DFT results

PBE0-D3(BJ)//ωB97X-D3(BJ) gives the gas-phase dissociative ionization e⁻ + MoO2(OH)2 → MoO(OH)2 + O⁺ + 2 e⁻ (remark: not checked against measurements; a ground state's spin is unsure) a thermochemical threshold energy at 0 K of 20.19 eV.

ωB97M-V//ωB97X-D3(BJ) predicts that the gas-phase dissociative electron attachment e⁻ + GeO2 → GeO⁻ + O (remark: not checked against measurements) has a thermochemical threshold energy at 0 K of 2.59 eV.

B2GP-PLYP-D3(BJ)//ωB97X-D3(BJ) predicts that ZrS(g) + e⁻ → Zr(g) + S⁻(g) (remark: not checked against measurements; a ground state's spin is unsure; an atom's spin-orbit lowering may be too small) has a thermochemical threshold energy at 0 K of 3.65 eV.

B2GP-PLYP-D3(BJ)//ωB97X-D3(BJ) gives the gas-phase ion-pair formation e⁻ + Ge(OH)(dmap) → Ge(OH)⁻ + dmap⁺ (rearranged) + e⁻ (dmap: 1-dimethylamino-2-propoxo) (remark: not checked against measurements) a thermochemical threshold energy at 0 K of 8.75 eV.

ωB97M-V//ωB97X-D3(BJ) predicts that the gas-phase dissociative ionization e⁻ + TaCl4(acac) → TaCl3(acac) + Cl⁺ + 2 e⁻ (acac: acetylacetonato) (remark: not checked against measurements) has a thermochemical threshold energy at 0 K of 16.85 eV.

ωB97M-V//ωB97X-D3(BJ) predicts that the gas-phase dissociative ionization e⁻ + SbH(NHMe)2 → Sb(NHMe)2 + H⁺ + 2 e⁻ (remark: not checked against measurements) has a thermochemical threshold energy at 0 K of 16.19 eV.

B2GP-PLYP-D3(BJ)//ωB97X-D3(BJ) gives Cl⁻ production by DEA to gas-phase GeHCl with GeH as the neutral fragment (remark: not checked against measurements) a thermochemical threshold energy at 0 K of 0.49 eV.

PBE0-D3(BJ)//ωB97X-D3(BJ) gives SiI⁻ formation by electron attachment to gas-phase SiClI with loss of a neutral chlorine atom (remark: not checked against measurements) a thermochemical threshold energy at 0 K of 2.69 eV.

B2GP-PLYP-D3(BJ)//ωB97X-D3(BJ) gives the gas-phase dissociative electron attachment e⁻ + HNiPr2 → NHiPr⁻ + iPr (parent molecule: diisopropylamine) (remark: not checked against measurements) a thermochemical threshold energy at 0 K of 2.64 eV.

B2GP-PLYP-D3(BJ)//ωB97X-D3(BJ) predicts that the gas-phase dissociative ionization e⁻ + SiMe3(OiPr) → SiMe3 + OiPr⁺ (rearranged) + 2 e⁻ (remark: not checked against measurements) has a thermochemical threshold energy at 0 K of 10.71 eV.

PBE0-D3(BJ)//ωB97X-D3(BJ) gives Br⁺ fragment ion production via e⁻ + CHFClBr → CHFCl + Br⁺ + 2e⁻ in the gas phase a thermochemical threshold energy at 0 K of 14.43 eV.

PBE0-D3(BJ)//ωB97X-D3(BJ) predicts that the gas-phase dissociative electron attachment e⁻ + AsCl2(NCO) → AsCl(NCO)⁻ + Cl (remark: not checked against measurements) has a thermochemical threshold energy at 0 K of 1.43 eV.

r2SCAN-D4//ωB97X-D3(BJ) predicts that the gas-phase dissociative ionization e⁻ + ReO(OMe) → Re(OMe) + O⁺ + 2 e⁻ (remark: not checked against measurements) has a thermochemical threshold energy at 0 K of 21.17 eV.

B2GP-PLYP-D3(BJ)//ωB97X-D3(BJ) predicts that the electron-induced fragmentation of a free Ni(O₂CH)₂ molecule into Ni(O₂CH) + O₂CH⁺ + 2e⁻ with the ion in a rearranged structure (remark: not checked against measurements; a ground state's spin is unsure) has a thermochemical threshold energy at 0 K of 11.27 eV.

CCSD(T)//ωB97X-D3(BJ) predicts that the gas-phase dissociative electron attachment e⁻ + SiH(NHMe) → Si(NHMe) + H⁻ (remark: not checked against measurements) has a thermochemical threshold energy at 0 K of 2.50 eV.

B2GP-PLYP-D3(BJ)//ωB97X-D3(BJ) gives the gas-phase dissociative electron attachment e⁻ + InH3(SMe2) → InH2(SMe2)⁻ + H (remark: not checked against measurements) a thermochemical threshold energy at 0 K of 2.01 eV.

r2SCAN-D4//ωB97X-D3(BJ) predicts that the gas-phase dissociative electron attachment e⁻ + Se(OH)(OEt) → Se(OEt) + OH⁻ (remark: not checked against measurements) has a thermochemical threshold energy at 0 K of 1.16 eV.

CCSD(T)//ωB97X-D3(BJ) predicts that H⁺ fragment ion production via e⁻ + AsH₂(NCO) → AsH(NCO) + H⁺ + 2e⁻ in the gas phase (remark: not checked against measurements) has a thermochemical threshold energy at 0 K of 16.54 eV.

PBE0-D3(BJ)//ωB97X-D3(BJ) predicts that H⁺ fragment ion production via e⁻ + WH₂F₄ → WHF₄ + H⁺ + 2e⁻ in the gas phase (remark: not checked against measurements) has a thermochemical threshold energy at 0 K of 15.70 eV.

CCSD(T)//ωB97X-D3(BJ) predicts that the gas-phase dissociative ionization e⁻ + GaMe(SMe) → GaMe⁺ + SMe + 2 e⁻ (remark: not checked against measurements) has a thermochemical threshold energy at 0 K of 9.67 eV.

ωB97M-V//ωB97X-D3(BJ) predicts that the reaction CF₃CH=CHF(g) + e⁻ → CF₃CHCH(g) + F⁻(g) (parent molecule: (E)-1,3,3,3-tetrafluoropropene) (remark: not checked against measurements) has a thermochemical threshold energy at 0 K of 2.05 eV.

ωB97M-V//ωB97X-D3(BJ) predicts that O⁺ fragment ion production via e⁻ + TeOBr → TeBr + O⁺ + 2e⁻ in the gas phase (remark: not checked against measurements) has a thermochemical threshold energy at 0 K of 17.17 eV.

PBE0-D3(BJ)//ωB97X-D3(BJ) gives the gas-phase dissociative electron attachment e⁻ + SnMe2(NMe2) → SnMe(NMe2) + CH3⁻ (remark: not checked against measurements) a thermochemical threshold energy at 0 K of 1.33 eV.

PBE0-D3(BJ)//ωB97X-D3(BJ) gives the gas-phase ion-pair formation e⁻ + InEtCl2 → InCl2⁻ + C2H5⁺ + e⁻ (remark: not checked against measurements) a thermochemical threshold energy at 0 K of 7.32 eV.